First-principles data

Crystal	Theory	Remark	Result
non-crystalline Ta₀.₇₅Ba₀.₁₇Hf₀.₀₈O₂.₂₁	r²SCAN with HSE06's shift	a learned potential made the glass	computed Tauc gap 4.801 eV; index of refraction at 633 nm 2.050
non-crystalline Si₀.₇₃Al₀.₂₇O₁.₈₇	r²SCAN with HSE06's shift	a learned potential made the glass	computed Tauc gap 6.706 eV; index of refraction at 633 nm 1.508
non-crystalline Al₀.₄₂Si₀.₂₇B₀.₁₈P₀.₁₃O₁.₇₇	r²SCAN with HSE06's shift	a learned potential made the glass	computed Tauc gap 6.824 eV; index of refraction at 633 nm 1.518
non-crystalline silicon aluminum boron oxynitride (Si₀.₇₈Al₀.₁₄B₀.₀₈O₁.₅₁₉N₀.₂₄₇)	r²SCAN with HSE06's shift	a learned potential made the glass	computed Tauc gap 6.336 eV; index of refraction at 633 nm 1.559
amorphous Sb47Se29Te24	r²SCAN with HSE06's shift	a learned potential made the glass; this method failed a lab check: Tauc gap, between like materials	computed Tauc gap 0.775 eV
non-crystalline B₀.₅₁Si₀.₄₉O₁.₇₅	r²SCAN with HSE06's shift	a learned potential made the glass	computed Tauc gap 8.220 eV; index of refraction at 633 nm 1.460
non-crystalline Ta₀.₇₅Zn₀.₁₉Ti₀.₀₆O₂.₁₉	r²SCAN with HSE06's shift	a learned potential made the glass	computed Tauc gap 4.521 eV; index of refraction at 633 nm 2.078
non-crystalline Si₀.₅₉B₀.₄₁O₁.₇₉	r²SCAN with HSE06's shift	a learned potential made the glass	computed Tauc gap 8.287 eV; index of refraction at 633 nm 1.471
non-crystalline silicon strontium boron oxynitride (Si₀.₆₆Sr₀.₂₆B₀.₀₈O₀.₇₃N₀.₆₄₇)	r²SCAN with HSE06's shift	a learned potential made the glass	computed Tauc gap 5.035 eV; index of refraction at 633 nm 1.772
non-crystalline aluminum magnesium silicon zirconium oxynitride (Al₀.₃Mg₀.₂₈Si₀.₂₇Zr₀.₁₅O₀.₆₂₈N₀.₆₂₈)	r²SCAN with HSE06's shift	a learned potential made the glass	computed Tauc gap 3.932 eV; index of refraction at 633 nm 1.978
amorphous Al74Zr26 oxynitride with 41% N	r²SCAN with HSE06's shift	a learned potential made the glass	computed Tauc gap 3.889 eV; index of refraction at 633 nm 2.064
non-crystalline silicon aluminum oxynitride (Si₀.₅₂Al₀.₄₈O₁.₃₂₄N₀.₂₉₁)	r²SCAN with HSE06's shift	a learned potential made the glass	computed Tauc gap 5.655 eV; index of refraction at 633 nm 1.669
non-crystalline Se₀.₅₉As₀.₃Te₀.₁₁	r²SCAN with HSE06's shift	a learned potential made the glass; this method failed a lab check: Tauc gap, between like materials	computed Tauc gap 1.297 eV
non-crystalline Zr₀.₃₈Ta₀.₂₂Hf₀.₂Ti₀.₂O₂.₁₁	r²SCAN with HSE06's shift	a learned potential made the glass	computed Tauc gap 4.530 eV; index of refraction at 633 nm 2.168
non-crystalline Te₀.₄Ge₀.₃₈Sb₀.₂₂	r²SCAN with HSE06's shift	a learned potential made the glass; this method failed a lab check: Tauc gap, between like materials	computed Tauc gap 0.323 eV
amorphous Sb33Ge31Se36	r²SCAN with HSE06's shift	a learned potential made the glass; this method failed a lab check: Tauc gap, between like materials	computed Tauc gap 0.425 eV
non-crystalline Ta₀.₆₈Si₀.₃₂O₂.₃₄	r²SCAN with HSE06's shift	a learned potential made the glass	computed Tauc gap 4.925 eV; index of refraction at 633 nm 1.878
non-crystalline Al₀.₅₃Si₀.₄₇O₁.₇₃	r²SCAN with HSE06's shift	a learned potential made the glass	computed Tauc gap 6.347 eV; index of refraction at 633 nm 1.576
non-crystalline HfZrTiOx (Hf:Zr:Ti = 63:22:15)	r²SCAN with HSE06's shift	a learned potential made the glass	computed Tauc gap 4.378 eV; index of refraction at 633 nm 2.178
non-crystalline Se₀.₇As₀.₂₅S₀.₀₅	r²SCAN with HSE06's shift	a learned potential made the glass; this method failed a lab check: Tauc gap, between like materials	computed Tauc gap 1.486 eV
non-crystalline Al₀.₆Hf₀.₂₆Ti₀.₁₄O₁.₇	r²SCAN with HSE06's shift	a learned potential made the glass	computed Tauc gap 4.464 eV; index of refraction at 633 nm 1.915
non-crystalline Sb₀.₅₁Te₀.₄₉	r²SCAN with HSE06's shift	a learned potential made the glass; this method failed a lab check: Tauc gap, between like materials	computed Tauc gap 0.545 eV
non-crystalline Al₀.₅₃Y₀.₃₉Si₀.₀₈O₁.₅₄	r²SCAN with HSE06's shift	a learned potential made the glass	computed Tauc gap 5.764 eV; index of refraction at 633 nm 1.784
non-crystalline Hf₀.₇Si₀.₁₉Al₀.₁₁O₁.₉₅	r²SCAN with HSE06's shift	a learned potential made the glass	computed Tauc gap 5.649 eV; index of refraction at 633 nm 1.934